Computed values

* amorphous InGaZnO_x (In/Ga/Zn molar ratio 3/2/1), O atom (neighbours In at 2.05 Å (which has 5 O), In at 2.15 Å (5 O), In at 2.16 Å (6 O); 3.01 Å from the defect) at an O vacancy (charge +1; the missing O was bonded to 2 In and 1 Ga; nearest metals In at 1.8 Å, In at 2.1 Å, Ga at 2.3 Å, In at 3.0 Å and Ga at 3.4 Å): r2SCAN (remark: not checked against measurements; a learned potential made the glass; it may ionize in a larger cell; this form is never the stable one in HSE06) isotropic ¹⁷O hyperfine coupling -50.0 MHz, principal ¹⁷O hyperfine value (smallest in size) -44.3 MHz, principal ¹⁷O hyperfine value (middle in size) -44.4 MHz, principal ¹⁷O hyperfine value (largest in size) -61.3 MHz
* amorphous indium gallium oxide with an atomic In:Ga ratio of 2:1, O atom (bonded to 1 In and 3 Ga; 3.96 Å from the defect) at interstitial H (charge -1; as H on metal; nearest metals In at 1.9 Å, In at 1.9 Å, Ga at 2.5 Å, Ga at 2.6 Å and In at 3.2 Å): r2SCAN (remark: not checked against measurements; a learned potential made the glass; usually not the lowest form at this charge; includes a lasting rearrangement of the glass; without the cell's charged background, about 0.2 eV higher per unit of positive charge; with the core hole its sign may differ) initial-state O 1s binding-energy shift (relative to its element's mean in the defect-free film) 0.21 eV, initial-state O 1s binding-energy shift (relative to the same atom without the defect) -0.26 eV
* the reaction IrF5* + AlH3F* → IrHF5* + AlH2F* on Al/Ir-terminated IrAl(110): harmonic transition-state theory on optB88-vdW//rev-vdW-DF2 (remark: the same calculation in rev-vdW-DF2 missed its lab check on barriers; only an estimate, as no saddle converged) log10 of the forward rate constant in s⁻¹ (200 °C, per site at unit coverages) 1.6, log10 of the forward rate constant in s⁻¹ (300 °C, per site at unit coverages) 3.5, log10 of the forward rate constant in s⁻¹ (400 °C, per site at unit coverages) 4.9
* the gas-phase reaction Al(NMe2)3 + H2O → Al(NMe2)2(OH) + HNMe2: PBE0-D3(BJ) magnitude of the transition state's imaginary frequency 388 cm-1, O-H distance in the transition state (breaking bond) 1.079 Å, Al-N distance in the transition state (breaking bond) 1.897 Å, N-H distance in the transition state (forming bond) 1.540 Å, Al-O distance in the transition state (forming bond) 1.956 Å
* dissociative (e,2e) reaction of gas-phase Cu(O2CH)2 leading to neutral Cu(O2CH) and structurally rearranged O2CH⁺: B2GP-PLYP-D3(BJ)//ωB97X-D3(BJ) (remark: not checked against measurements) thermochemical threshold energy at 0 K 10.48 eV
* surface-hydroxylated m-HfO2(-111) (2.3 OH_t and 2.3 OH_br per nm²), surface O atom (bonded to 2 Hf, and to Si of the adsorbate; 0.6 Å below the adsorbate-free surface's top heavy atom) beside intact adsorbed (3-aminopropyl)triethoxysilane, adsorbed at a surface density of 0.76 × 10¹⁴ per cm²: HSE06 ΔSCF on r2SCAN+rVV10 geometries (remark: its lab check passed, but had no case like this; partly dissociated, with a bond stretched by over 18%; a bond of the surface opens) core-level O 1s binding energy (from the vacuum level of the adsorbate-free surface, calibrated to one measured line) 535.55 eV, core-level O 1s binding-energy shift (relative to the substrate's own line) 0.35 eV
* N at the coincidence interface of Ir(111) with β-Si3N4(0001), one solute atom per 1.60 nm², matched at 25:3 surface cells, rotated by 30°, Si3N4 strained by 3.2% and 3.2%: PBEsol (remark: not checked against measurements; an idealized interface, with no sites tried inside the Si3N4) segregation energy from an interstitial site in bulk Ir (negative if bound) (most stable site) -2.38 eV
* stack of α-In2Se3-type Ga2Se3 (fourfold side down), α-In2Se3-type Ga2Se3 (fourfold side up) and α-In2Se3-type Ga2Se3 (fourfold side down) (bottom to top) in AbBcA BcAaB AbBcA stacking, site letters run upward through the stack, cations lowercase and anions uppercase: rev-vdW-DF2 with spin-orbit coupling (remark: not checked against measurements) mean electrostatic potential at layer 2's atoms minus layer 1's (from the bottom) 3.0 mV, mean electrostatic potential at layer 3's atoms minus layer 2's (from the bottom) -13.3 mV
* Ca-doped antipolar orthorhombic Pbca HfO2 with 3.12% Ca on the cation sites and 1.56% charge-compensating O vacancies on the O sites, Hf31CaO63 SQS supercell, one configuration, matched to the polar phase's (001) plane at -1% biaxial strain, own lowest-energy orientation: r2SCAN+rVV10 (remark: not checked against measurements) shortest edge of the pseudocubic cell 4.971 Å, middle edge of the pseudocubic cell 5.092 Å, longest edge of the pseudocubic cell 5.183 Å
* amorphous Si3N4 surface with 4.3 NH2 nm⁻² and 4.3 NH nm⁻², bis(ethylcyclopentadienyl)ruthenium adsorbed on a full inhibitor layer of dichlorodimethylsilane (bound by SiMe2Cl2 + H* → SiC2H6Cl* + HCl; 2.6 per nm²), A = 1.16 nm² per cell: r2SCAN+rVV10 (remark: one patch of a glass that a learned potential made; the slab has a lower form) shortest distance from the molecule's C to an inhibitor's H 2.57 Å, height of the precursor's Ru above the undisturbed layer's top heavy atom 2.4 Å, net Bader charge of the adsorbed molecule 0.00 e
* monoclinic (P21/c) HfO2 with In on 3.12% of the cation sites and Nb on 3.12% of the cation sites, stress-free, one quasi-random Hf30InNbO64 cell: r2SCAN (remark: not checked against measurements) energy relative to the polar Pca21 phase -58.3 meV per formula unit
* B3 aluminum arsenide, Nb dopant on an Al site (Nb_Al): r2SCAN (remark: the spin is unsure) unpaired electrons (charge +2) 0.0, unpaired electrons (charge +1) 1, unpaired electrons (charge 0) 2, local moment on the Nb atom (charge +1, in its PAW sphere) 0.76 μB, local moment on the Nb atom (charge 0, in its PAW sphere) 1.38 μB
* Al-doped monoclinic ZrO2 (P21/c) with Al on 6.25% of cation sites and charge-compensating vacancies on 1.56% of O sites, Zr30Al2O63 SQS supercell, one configuration, matched to the polar phase's (001) plane at +2% biaxial strain, own lowest-energy orientation: LDA (remark: not checked against measurements) calculated band gap (counting any defect levels) 3.60 eV
* gaseous InF2I, name: difluoroiodoindium: ωB97M-V//ωB97X-D3(BJ) change in the cation's energy on relaxing from the neutral's geometry -0.51 eV, change in the anion's energy on relaxing from the neutral's geometry -1.17 eV
* tetragonal Pt2LaSi2 (P4/nmm), crystal structure from r2SCAN: PBEsol product ρλ of resistivity and mean free path (constant mean free path, along a) 9.88 ×10⁻¹⁶ Ω m², product ρλ of resistivity and mean free path (constant mean free path, along c) 30.1 ×10⁻¹⁶ Ω m², product ρλ of resistivity and mean free path (constant mean free path, from the conductivity's mean over directions) 12.7 ×10⁻¹⁶ Ω m²
* an isolated pair of neutral Zr and Ag atoms, lowest electronic state found, the interaction energy over the bare nuclei's repulsion: scalar-relativistic r2SCAN (remark: not checked against measurements) screening function (0.3 Å apart) 0.123, screening function (0.35 Å apart) 0.0981, screening function (0.4 Å apart) 0.0783, screening function (0.45 Å apart) 0.0621, screening function (0.5 Å apart) 0.0503, screening function (0.6 Å apart) 0.0345